Calculated properties

* CaSc4Zn5 [P4/mmm], (110) surface, 4.7 Å film: HSE06 hybrid DFT computed energy band gap 0.0 eV